- SnTiBa2O6 [Fm-3m, No. 225]: PBEsol enthalpy of formation -2.75 eV per atom
- Pb2SnIr3 [R32, No. 155]: PET-OMAD-S (machine-learned potential) bulk elastic modulus 143 GPa
- NiSi2 [I4/mcm, No. 140]: HSE06 calculated band-gap energy 0.00 eV
- YLaS2 [R3m, No. 160]: AM05 DOS near EF (about ±0.2 eV) 0.275 states/eV per atom, average vF 4.110 10⁵ m/s
- HfZrMg10 [C2/m]: PBEsol cell volume per atom 21.8 A^3/atom
- GaPdCr4S8 [F-43m, No. 216]: PBEsol cell volume per atom 17.1 A^3/atom
- RbHgScF6 [P312], +2.4% uniaxial strain along [11-20], other dimensions held: SOGGA11-X calculated lowest direct bandgap 7.687 eV
- Al2CuPt3 [P4/mmm, No. 123], on the lattice of Rh3CuAl2: r2SCAN out-of-plane (c-axis) ρλ product 9.175 10⁻¹⁶ Ω m²
- IrKRbCsBr6 [F-43m, No. 216]: HSE06 (remark: doubtful: the cell and its end members may not have kept one structure) mixing energy relative to Cs2KIrBr6 and Rb2KIrBr6 in the Fm-3m structure 0.360 meV per atom
- Rh3Y2LaC6 [C2, No. 5]: rev-vdW-DF2 (remark: doubtful: it includes the strain energy of another functional's geometry) mixing energy relative to YRhC2 and LaRhC2 in the Amm2 structure 18.87 meV per atom
- CuSnBi [F-43m]: HSE12 cell volume per atom 24.3 A^3/atom
- LiInSeS [I212121]: AM05 calculated band-gap energy 1.96 eV